DFT results

According to MACE-MPA-0 (machine-learned potential), ordered KI<sub>0.5</sub>Br<sub>1.5</sub> in C2/m has a transverse acoustic velocity v<sub>T</sub> in polycrystalline form of 0.810 km/s and a Debye characteristic temperature from elastic data of 76.52 K.
At the DFT (LDA) level, a neutral oxygen interstitial defect in V<sub>2</sub>ReMoS<sub>8</sub> in Pmm2 (supercell size: 24 atoms, reference: pure elements) (remark: doubtful: it includes the strain energy of another functional's geometry) shows a defect formation energy of 0.64 eV.
At the WC level, a sheet of WMo2Se6 shows a calculated maximum bandgap in the neighbourhood of the Fermi energy of 1.593 eV and a calculated ε(lowest unoccupied) − ε(highest occupied) of 1.593 eV.
At the hybrid DFT (HSE06) level, the (100) surface plane of BaCu<sub>2</sub>HfSe<sub>4</sub> in I222 (thickness t = 12.6 Å) shows a surface energy per unit area of 0.35 J/m^2.
According to DFT-PBEsol, the (100) surface plane of Ba<sub>8</sub>Ca in I4/mmm (thickness t = 19.1 Å) has a D(E) averaged from about 0.2 eV below to about 0.2 eV above E<sub>F</sub> of 1.899 states/eV per atom.
At the DFT (LDA) level, UNi<sub>2</sub>P<sub>2</sub> in I4/mmm shows a D(E) averaged from about 0.4 eV below to about 0.4 eV above E<sub>F</sub> of 1.359 states/eV per atom, a degree of spin polarisation around E<sub>F</sub> of 33.59 % and a largest local magnetic moment (spin contribution) of 1.083 μB.
At the TM level, In<sub>2</sub>TaNbO<sub>8</sub> in P2 shows a mixing energy relative to InTaO<sub>4</sub> and InNbO<sub>4</sub> in the P2/c structure of 0.034 meV per atom.
At the hybrid DFT (HSE06) level, Ga<sub>7</sub>P<sub>3</sub>As<sub>2</sub>Sb<sub>2</sub> in Cm shows a calculated maximum bandgap in the neighbourhood of the Fermi energy of 1.336 eV and a calculated ε(lowest unoccupied) − ε(highest occupied) of 1.336 eV.
According to OFR2, TlIn<sub>3</sub>Ga<sub>4</sub>C<sub>6</sub> in Pm (remark: doubtful: it includes the strain energy of another functional's geometry) has a mixing energy relative to In<sub>3</sub>Ga<sub>5</sub>C<sub>6</sub> and Tl<sub>5</sub>In<sub>3</sub>C<sub>6</sub> in the Pm structure of 20.93 meV per atom.
According to DFT-PBEsol, the (11-20) surface plane of In<sub>5</sub>N<sub>3</sub>P<sub>2</sub> in R3m (thickness t = 3.7 Å) has an E<sub>vac</sub> − E<sub>CBM</sub> of 4.04 eV.
According to DFT-PBEsol, yttrium substituting for lanthanum in Mg<sub>3</sub>La<sub>3</sub>PdAu<sub>2</sub> in P31m (substitution level 1/9) has a D(E) averaged from about 0.4 eV below to about 0.4 eV above E<sub>F</sub> of 0.838 states/eV per atom.
At the hybrid DFT (HSE06) level, a neutral Sr-on-In antisite (site 1 of 3) in Sr2Ag3In4Sn in P-4m2 (30-atom cell) shows a D(E) averaged from about 0.4 eV below to about 0.4 eV above E<sub>F</sub> of 0.365 states/eV per atom.
According to vdW-DF-cx, a neutral S vacancy (site 4 of 10) in NbTi2Mo2S10 in Cm (30-atom cell, from the pure elements) (remark: doubtful: it includes the strain energy of another functional's geometry) has a defect formation energy of 2.73 eV.
At the r2SCAN+SOC level, Zr substituting for Sc (next to 3 C) in Sc8C3O in R-3m (1 in 16) shows a D(E) averaged from about 0.4 eV below to about 0.4 eV above E<sub>F</sub> of 0.603 states/eV per atom.
At the hybrid DFT (HSE06) level, CsLi3Ta3NbS12 in R-3 (remark: doubtful: the cell and its end members may not have kept one structure) shows a mixing energy relative to CsLi<sub>3</sub>Ta<sub>4</sub>S<sub>12</sub> and CsLi<sub>3</sub>Nb<sub>4</sub>S<sub>12</sub> in the Im-3 structure of -0.107 meV per atom.
At the DFT-PBEsol level, the (100) surface plane of Mg<sub>4</sub>NiO<sub>5</sub> in C2/m (thickness t = 12.8 Å) shows a WF of 4.16 eV.
According to WC, the (11-20) surface plane of Cd<sub>3</sub>STe<sub>2</sub> in P3m1 (thickness t = 4.4 Å) has an E<sub>vac</sub> − E<sub>CBM</sub> of 3.25 eV.
According to BEEF-vdW, Zr<sub>3</sub>Ti<sub>2</sub>NbNi<sub>9</sub> in Cm has a D(E) averaged from about 0.4 eV below to about 0.4 eV above E<sub>F</sub> of 0.900 states/eV per atom.
At the HSEsol level, NdNi2Sb2 in P4/nmm shows a D(E) averaged from about 0.2 eV below to about 0.2 eV above E<sub>F</sub> of 1.054 states/eV per atom, a degree of spin polarisation around E<sub>F</sub> of 59.98 % and a largest local magnetic moment (spin contribution) of 3.431 μB.
According to DFT-PBEsol, Y5CN4 in R-3m has a D(E) averaged from about 0.2 eV below to about 0.2 eV above E<sub>F</sub> of 0.236 states/eV per atom, an arithmetic mean of the Voigt and Reuss shear moduli of 110.2 GPa, a modulus of elasticity (Hill average) of 269.4 GPa, an elastic modulus C<sub>11</sub> of 305.1 GPa, an elastic modulus C<sub>12</sub> of 92.15 GPa and an elastic modulus C<sub>13</sub> of 88.75 GPa.
At the DFT (r2SCAN) level, MgLa3Pt2AuIn2 in Amm2 shows a ΔE<sub>f</sub> of -0.98 eV per atom.
At the DFT-PBEsol level, a neutral scandium vacancy (next to 2 In and 10 Sc) in Sc<sub>7</sub>In in Fm-3m (32-atom supercell) shows a D(E) averaged from about 0.4 eV below to about 0.4 eV above E<sub>F</sub> of 1.589 states/eV per atom.
According to r2SCAN+D3(BJ)-ATM+SOC, lanthanum substituting for yttrium (next to 6 Zn) in YZnSn in P6<sub>3</sub>/mmc (substitution level 1/12) (remark: doubtful: it includes the strain energy of another functional's geometry) has a substitutional energy of 0.06 eV.
According to rMS-RPBEl, neutral antisite indium on the antimony sublattice (site 4 of 6) in In<sub>2</sub>GaSb<sub>3</sub> in P3m1 (supercell size: 36 atoms, reference: pure elements) (remark: doubtful: it includes the strain energy of another functional's geometry) has a defect formation energy of 1.26 eV.
According to DFT (r2SCAN), the (0001) surface plane of VSn<sub>2</sub> in P6<sub>4</sub>22 (thickness t = 4.9 Å) has a calculated energy gap of 0.00 eV.
According to DFT-PBEsol, the (100) surface plane of Ti<sub>3</sub>TaW<sub>4</sub> in Cmm2 (thickness t = 4.7 Å) has a WF of 3.76 eV.
At the rVV10 level, RhNi3Se8 in P-3m1 shows a ΔE<sub>f</sub> of -0.29 eV per atom.
At the DFT (LDA) level, Y substituting for U (Y_U) in monoclinic uranium ruthenium silicide (URu2Si2) in C2/m, monoclinic (substituted fraction x = 1/6) shows a D(E) averaged from about 0.4 eV below to about 0.4 eV above E<sub>F</sub> of 1.264 states/eV per atom, a degree of spin polarisation around E<sub>F</sub> of 10.35 %, a total magnetic moment per cell of 1.699 μB and a largest local magnetic moment (spin contribution) of 1.490 μB.
At the DFT-PBEsol level, EuS2 in Immm shows a calculated energy gap of 0.00 eV.
According to GLLB-SC, Sn<sub>4</sub>GeS<sub>4</sub>Se<sub>6</sub> in Cm has a calculated minimum direct band gap of 0.994 eV.
At the hybrid DFT (HSE06) level, the (110) surface of CdZnS2 in Pmn21 (6.8 Å film) shows a surface energy per unit area of 0.35 J/m^2.
According to BEEF-vdW, Ta<sub>2</sub>NbRu<sub>2</sub>Cu in P4mm has a D(E) averaged from about 0.2 eV below to about 0.2 eV above E<sub>F</sub> of 0.770 states/eV per atom.